Simulation summary

crystal & space group & system & method & remark & result \\
\hline
chlorinated monoclinic HfO2(-111), with 9.2 Cl per nm² & - & reaction Hf(OiPr)* + Cl* + iPrOH(g) → Hf(OiPr)2* + HCl(g) at a top Hf atom (originally bonded to 4 O and 3 Cl), 1.31 nm² cell & HSE06-D3(BJ)//r2SCAN+rVV10 & not checked against measurements; a state may be metastable; includes the strain of a crowded layer; may include a rearrangement of the surface & reaction energy of the ligand's uptake -0.05 eV \\
initially bare Mo(110), then modified (added S: 4.8 per nm²) & - & recoil ejection of MoS from the surface, kick along the outward normal to the group MoS as a whole with ligands that it shared with its neighbours, which has 10 Mo-Mo, 1 Mo-S and 2 S-Mo bonds to the surface and whose Mo lies 1.74 Å below the highest atom, 0.84 nm² cell at 0 K, one trajectory after a recoil of 11.47 eV & r2SCAN molecular dynamics & - & rise of the MoS (at 13.99 fs) 0.560 Å; rise of the MoS (at 27.81 fs) 1.06 Å; rise of the MoS (at 42.6 fs) 1.54 Å; rise of the MoS (at 59.45 fs) 2.02 Å; rise of the MoS (at 79.73 fs) 2.53 Å; rise of the MoS (at 105.84 fs) 3.08 Å \\
hydroxylated (101) face of α-cristobalite SiO$_{2}$ with 4.9 OH nm⁻² present as single silanols & - & band of the symmetric Si-C stretch of CH3 bonded to Si (mixed with the symmetric Si-O stretch of O bonded to two Si; one mode per cell) at the reacting site before the step O-SiMe3* + AlCl3 → O-AlCl2* + SiMe3Cl (earlier: SiMe3(NMe2) binds at O-H and loses NMe2 as HNMe2), in-plane cell area of 1.6 nm² & r2SCAN+rVV10 & less sure, as it couples to atoms that were held & share of the named motion in the band 72 % \\
(0001) surface of β-Si$_{3}$N$_{4}$ covered with NH$_{2}$ (6.0 nm⁻²) and NH (6.0 nm⁻²) & - & reaction N-Zr(NEtMe)3* + N2H4 → N-Zr(NEtMe)2(NHNH2)* + HNEtMe (co-reactant's ligand exchange; following N-H* + Zr(NEtMe)4 → N-Zr(NEtMe)3* + HNEtMe; the grafted Zr is bonded to one NH and one NH2 of the surface), in-plane supercell area of 1.50 nm² & r2SCAN+rVV10 & - & highest occupied level of the slab (before the step, relative to vacuum) -4.26 eV; lowest unoccupied level of the slab (before the step, relative to vacuum) -1.07 eV; change in the cell's outward dipole (at the transition state, from the surface before the step) 0.29 e Å \\
a-GaZnO (Ga:Zn = 2:1) & - & Ga atom (bonded to 4 O; 3.79 Å from the defect) at an O vacancy (charge 0; the missing O was bonded to 2 Ga and 1 Zn; nearest metals Ga at 1.7 Å, Zn at 1.7 Å, Ga at 2.4 Å, Ga at 3.2 Å and Ga at 3.5 Å) & r2SCAN meta-GGA & such values missed their lab check; a learned potential made the glass & quadrupole coupling C_Q of ⁷¹Ga -11.0 MHz; field-gradient asymmetry η 0.19 \\
β-Ga2O3 & C2/m & Li on Ga's site next to Si on Ga's site, charge -1, at a 4-fold site of Ga and a 6-fold site of Ga, C1 symmetry, local vibrational mode: the 4th highest of 4, mostly of atoms other than the defect's Si & r2SCAN meta-GGA & its lab check passed, but had no case like this; may lie within the host's longitudinal optical band & harmonic wavenumber 826 cm-1; harmonic wavenumber (³⁰Si in place of ²⁸Si at the defect's Si) 823 cm-1 \\
gaseous Pd(C11H11N2)(hfac) (C11H11N2 has SMILES Cc1cc(C)c(-c2ccccn2)[n-]1) & - & corresponding to the crystal of space group P21/c with a primitive cell of 4 formula units, using an ordered model of the disorder & rev-vdW-DF2 & - & dipole moment 3.54 D; mean Pd-O bond length 2.015 Å; mean Pd-N bond length 1.989 Å \\
clean (100) surface of TiN & - & one impact of a neutral 50 eV Ar atom, perpendicular impact 0.1 Å from the topmost atom (N), trajectory 0.10 Å from N at the top and 0.10 Å from Ti at −2.2 Å relative to the top, substrate T = 0 K, depth referenced to the highest host atom, negative values above it & r2SCAN molecular dynamics & one trajectory, not a mean & depth of the projectile (at 0.8 fs) -3.57 Å; depth of the projectile (at 5 fs) -2.92 Å; depth of the projectile (at 9.2 fs) -2.27 Å; depth of the projectile (at 13.5 fs) -1.62 Å; depth of the projectile (at 18.4 fs) -0.99 Å; depth of the projectile (at 20.7 fs) -0.74 Å \\
MgO & - & (Sc$_{\mathrm{Mg}}$ + Li$_{\mathrm{Mg}}$) complex, charge +1, spin 1/2, about Cs symmetry, nucleus: O with 6 Mg at 2.08 to 2.14 Å, 2.93 Å from the atom with the most spin, mean of 2 alike & HSE06 hybrid DFT & HSE06, which gave the structure, may spread the hole too far & isotropic ¹⁷O hyperfine coupling a -2.46 MHz; axial ¹⁷O hyperfine coupling b (A∥ = a + 2b) -7.42 MHz; quadrupole coupling eQVzz/h of ¹⁷O -0.99 MHz; field-gradient asymmetry η 0.33; net spin on the atom (in its Voronoi cell) 0.042 electrons; net s spin on the atom (in its PAW sphere) 0.001 electrons \\
otherwise clean Si(001)-2×1 & - & band of the Si-Cl stretch of Cl bonded to Si (one mode per cell) at the reacting site before the step Cl* + H* → HCl(g) (at neighbouring atoms of two dimers in one row (Si-Cl and C-H)), 2.4 nm² cell & DFT (PBEsol) & not checked against measurements & infrared intensity (per cell, field normal to the surface) 29 km/mol \\
clean Co(0001) surface & - & surface Co atom (bonded to 9 Co, and to O and C of the adsorbate; 0.1 Å above the adsorbate-free surface's top heavy atom) beside the adsorbed product of the step OMe* → O* + CH3* (earlier: OMe is adsorbed alone), adsorbate coverage of 1.19 per nm² & RPBE ΔSCF on r2SCAN+rVV10 geometries & the product may have lower forms; about the mean of a spin-split line & core-level Co 2p3/2 binding-energy shift (relative to the substrate's own line) -0.04 eV \\
a-GaZnO (Ga:Zn = 1:2) & - & Zn atom (neighbours O at 1.93, 1.96 and 2.07 Å; nearest metal Zn at 3.00 Å; 1.74 Å from the defect) at an O vacancy with one H 2.9 Å away (charge 0; as H on metal; the missing O was bonded to 1 Ga and 3 Zn; the metals nearest to the vacant site are Zn at 1.7 Å, Zn at 1.9 Å, Ga at 3.4 Å, Zn at 3.4 Å and Ga at 3.6 Å) & r2SCAN meta-GGA & a learned potential made the glass; this form is never the stable one in HSE06 & net s spin on the atom (in its PAW sphere) 0.064 electrons; net p spin on the atom (in its PAW sphere) 0.044 electrons; net d spin on the atom (in its PAW sphere) 0.005 electrons \\
amorphous In-Ga oxide (In:Ga = 1:1) & - & O atom (bonded to 4 In; 3.83 Å from the defect) at an O vacancy (charge 0; the missing O was bonded to 3 In and 1 Ga; nearest metals In at 1.7 Å, Ga at 1.8 Å, In at 2.2 Å, In at 2.6 Å and Ga at 3.0 Å) & r2SCAN meta-GGA & such values missed their lab check; a learned potential made the glass & quadrupole coupling C_Q of ¹⁷O 2.50 MHz; field-gradient asymmetry η 0.51 \\
corundum (Al$_{2}$O$_{3}$) & - & point defect Mo$_{\mathrm{Al}}$, charge 0, spin 3/2, about C3 symmetry, nucleus: Mo with 6 O at 2.03 to 2.08 Å, part of the defect and with the most spin & HSE06 hybrid DFT & transition-metal guests' couplings missed their lab check; the orbital term is left out, and may be large & principal ⁹⁵Mo hyperfine value (smallest in size) 90.8 MHz; principal ⁹⁵Mo hyperfine value (middle in size) 92.5 MHz; principal ⁹⁵Mo hyperfine value (largest in size) 92.5 MHz; core-polarization part of the isotropic ⁹⁵Mo hyperfine coupling 16.6 MHz \\
CoCp2 adsorbed on bare GaN(10-10) & - & molecular adsorbate, areal density 1.01 nm⁻² & HSE06-D3//r2SCAN+rVV10 & not checked against measurements; partly dissociated, with a bond stretched by over 18% & adsorption energy (negative if bound) -1.78 eV \\
reaction C$_{2}$H$_{5}$* → CH$_{3}$* + CH$_{2}$* on Al/Cu-terminated η2-CuAl(001) (axes b < c < a) & - & - & harmonic transition-state theory on r2SCAN+rVV10//rev-vdW-DF2 & the same calculation in rev-vdW-DF2 missed its lab check on barriers & log10 of the forward rate constant in s⁻¹ (200 °C) -11.4; log10 of the forward rate constant in s⁻¹ (300 °C) -7.1; log10 of the forward rate constant in s⁻¹ (400 °C) -4.1; log10 of the backward rate constant in s⁻¹ (300 °C, per site at unit coverages) -6.8 \\
AlN(10-10) surface with every topmost Al capped by one NH$_{2}$ and every topmost N by one H & - & Ti atom (bonded to 4 Cl, and to 2 N of the surface) of intact adsorbed TiCl4, adsorbate coverage of 1.08 per nm² & r2SCAN ΔSCF on r2SCAN+rVV10 geometries & its lab check passed, but had no case like this; its calibration, in a metal, may not carry over; less sure, as electrons probably drifted into a level that the hole pulls down; less sure for a transition metal in a compound & core-level Ti 2p3/2 binding energy (from the vacuum level of the adsorbate-free surface, calibrated to one measured line) 461.77 eV \\
bare Al(111) & - & Sn atom (in C6H18N3Sn; bonded to 3 N, and to 2 Al of the surface) of reacted Sn(NMe2)4 (split into C6H18N3Sn (on Al) and C2H6N (on Al)), coverage 0.91 per nm² & RPBE ΔSCF on r2SCAN+rVV10 geometries & its lab check passed, but had no case like this; its calibration, in a metal, may not carry over; other products may be lower & core-level Sn 3d5/2 binding energy (from the Fermi level, calibrated to one measured line) 484.97 eV \\
Mo(NH$_{3}$)I$_{3}$* on the Mo/N-terminated β-Mo$_{2}$N(001) surface & - & - & optB88-vdW//rev-vdW-DF2 & the same calculation in rev-vdW-DF2 missed its lab check; close to its periodic image, so may depend on the cell's size; some starts fell apart, so it may be short-lived & formation energy (against Mo(s), HI(g), NH3(g) and H2(g)) -6.13 eV \\
Si vacancy near the interface of SiO$_{2}$ on the (1-100) face of 4H-SiC & - & interface 2, 5.6 Å deep in SiC (4H polytype), site with C coordination number 4 & HSE06 hybrid DFT & one site in one model; the defect moves or rebonds away from this site & net spin moment (charge state +1) 1 μB; shortest distance across the vacancy, C-C (charge state +1) 1.56 Å; largest Hirshfeld spin of one atom, on C (charge state +1) 0.48 μB \\
rhombohedral Bi2Se3 & R-3m & Ti on Bi's site, in the growth that favours it most, with chemical potentials relative to the elements of -2.47 eV for Ti and 0 eV for Bi & r2SCAN+rVV10 with HSE06 band edges + a hydrogenic model with r2SCAN's band mass & not checked against measurements & formation energy with Fermi level at valence band top (charge 0) 0.74 eV \\
polar orthorhombic (Pca21) Hf0.5Zr0.5O2 with Ba on 3.12% of the cation sites and W on 3.12% of the cation sites & - & stress-free, one quasi-random Hf15Zr15BaWO64 cell, single domain, axis 1 the long one and 3 along the polarization as counted from fluorite & HSE06 hybrid DFT & not checked against measurements & elastic constant C44 87 GPa; elastic constant C55 65 GPa; elastic constant C66 112 GPa \\
bare Cu(111) & - & reaction N2H4 → NHNH2* + H* (dissociative adsorption), 0.88 nm² cell & transition-state theory on rev-vdW-DF2//r2SCAN+rVV10 & r2SCAN+rVV10 missed its lab check on barriers & log10 of the rate of crossing the barrier in s⁻¹ (from the gas at 1 Torr, per free site, 100 °C) -3.3; log10 of the rate of crossing the barrier in s⁻¹ (from the gas at 1 Torr, per free site, 200 °C) -2.3; log10 of the rate of crossing the barrier in s⁻¹ (from the gas at 1 Torr, per free site, 300 °C) -1.6; log10 of the rate of crossing the barrier in s⁻¹ (from the gas at 1 Torr, per free site, 400 °C) -1.0; log10 of the rate constant of crossing the barrier in s⁻¹ (from the adsorbed state, 100 °C) -0.9; log10 of the rate constant of crossing the barrier in s⁻¹ (from the adsorbed state, 200 °C) 2.0 \\
atomic I adsorbed on Co/Si-terminated CoSi(100) precovered with 0.6 iPr-dad per nm² & - & 1.56 nm² cell, iPr-dad: 1,4-diisopropyl-1,4-diazabutadiene & RPBE//rev-vdW-DF2 & the same calculation in rev-vdW-DF2 missed its lab check on clean surfaces & adsorption energy (negative if bound) -2.22 eV \\
SiI2CH2CHCH2 adsorbed on Co/Si-terminated CoSi2(110) & - & - & r2SCAN+rVV10//rev-vdW-DF2 & the same calculation in rev-vdW-DF2 missed its lab check; some starts fell apart, so it may be short-lived & formation energy (against CH4(g), SiH4(g), HI(g) and H2(g)) -1.04 eV \\
the reaction SiH3CH3* → CH3* + SiH3* on Si-terminated C54-TiSi2(111) precovered with 10.3 CH3 per nm² & - & 1.36 nm² cell & harmonic transition-state theory on rev-vdW-DF2 & this method missed its lab check on clean surfaces' barriers; the layer has a lower arrangement that the search missed; the surface itself rearranges; counts from the reactant's rearranged layer; may include a further rebuilding of the surface; the barrier may be too low, as DFT didn't follow the whole path & log10 of the reaction probability per collision from the gas (300 °C, if the layer doesn't block it) -26.2 \\
NbSi2 & P6222 & Mn migration by the vacancy mechanism, on Nb's site, paired with a vacancy of Nb & PBEsol on r2SCAN geometries & the same calculation in r2SCAN missed its lab check; an upper bound; a lower path may be missing & activation energy of diffusion at a fixed vacancy concentration 4.62 eV \\
amorphous multicomponent oxide with In, Ga and Zn cations in a mole ratio of 1:4:1 & - & Ga atom (bonded to 4 O at 1.84 to 1.87 Å), defect-free, melt-quenched sample 3 & r2SCAN with semicore states & such values missed their lab check; a learned potential made the glass & quadrupole coupling C_Q of ⁷¹Ga -21.6 MHz \\
InAlP2 & P-4m2 & Si on Al's site & DD-RSH-CAM & this method missed its lab check & transition level above valence band (+1/0) 2.32 eV; transition level below conduction band (+1/0) 0.05 eV \\
(2×2)-O/Ru(0001), 0.25 ML in hcp hollow sites & - & band of the bend of CH bonded to two C and Pt (mixed with the C-C stretch of CH bonded to two C and Pt; rock of CH3 bonded to C; the 4th highest in wavenumber of 7 such; one mode per cell) at the reacting site after the step Pt(MeCp)Me3 → Pt(MeCp)Me2* + Me*, in-plane cell area of 1.0 nm² & r2SCAN+rVV10 & such values missed their lab check in r2SCAN+rVV10; the product may have lower forms & harmonic wavenumber 1009 cm-1 \\
gas-phase ligand exchange Hf(N(CH3)2)3Cp + SiH2Cl2 → Hf(N(CH3)2)2CpCl + SiH2ClN(CH3)2 & - & - & ωB97X-D3(BJ) & - & Hf-N distance (reacting bond in the first reactant) 2.05 Å; Hf-N Mayer bond order (reacting bond in the first reactant) 1.04; Hirshfeld charge on the Hf in the first reactant 0.63 e; Si-Cl distance (reacting bond in the second reactant) 2.04 Å; Si-Cl Mayer bond order (reacting bond in the second reactant) 1.18; Hirshfeld charge on the Si in the second reactant 0.35 e \\
otherwise H-covered 3C-SiC(001)-2×1 & - & reaction SiH4(g) → SiH3* + H* (dissociative adsorption) at the two atoms of one dimer (bare Si and bare Si), A = 1.52 nm² per surface cell & transition-state theory on HSE06-D3(BJ)//r2SCAN+rVV10 & r2SCAN+rVV10 missed its lab check on barriers & log10 of the rate of crossing the barrier in s⁻¹ (from the gas at 1 Torr, per free site, 1350 °C) 4.7; log10 of the rate of crossing the barrier in s⁻¹ (from the gas at 1 Torr, per free site, 1600 °C) 4.5; log10 of the rate constant of crossing the barrier in s⁻¹ (from the adsorbed state, 1100 °C) 12.1; log10 of the rate constant of crossing the barrier in s⁻¹ (from the adsorbed state, 1350 °C) 12.2; log10 of the rate constant of crossing the barrier in s⁻¹ (from the adsorbed state, 1600 °C) 12.2 \\